Calculated properties

trigonal GaAl2AsBi2 [P3m1, No. 156]
functional: GGA-PBEsol
incompressibility: 49 GPa

trigonal Al2InAs2Sb [P3m1, No. 156]
functional: SevenNet-0 (machine-learned potential)
incompressibility: 53 GPa

monoclinic MoW2Ta3 [P2/m, No. 10]
functional: GGA-PBEsol
incompressibility: 255 GPa

tetragonal Sn3RuLa [I4mm, No. 107]
functional: PET-OMAD-S (machine-learned potential)
incompressibility: 81 GPa

hexagonal Cu3BaB2 [P6/mmm, No. 191]
functional: GGA-PBEsol
incompressibility: 131 GPa

CsYIn2I2Br4 [P1]
functional: r²SCAN
incompressibility: 8 GPa

Ba2CaBi2 [P-3m1]
functional: PBEsol+D3(BJ)
incompressibility: 30 GPa

rhombohedral Al3GaNb2 [R-3m, No. 166]
functional: GGA-PBEsol
incompressibility: 149 GPa